Calculated properties

| Compound | Space group | Method | Fermi-level limit for hole doping measured upward from the one-shot GW valence band top [eV] | n-type Fermi-level limit below the G₀W₀ conduction band edge [eV] |
|---|---|---|---|---|
| InGa2O3N | R3m | r2SCAN for the defects, against the other code's G0W0 band edges | 3.02 | -0.98 |